Simulation summary

NaTaO3 (perovskite), (111) film at 0% biaxial strain, space group P21/c, pseudocubic axes a ≤ b ≤ c
functional: PBEsol on r2SCAN+rVV10 geometries
remark: not checked against measurements; functionals give different space groups
mean Z*aa(O): -3.13 e
mean oxygen dynamical effective charge along the b axis: -3.13 e
mean Z*cc(O): -3.13 e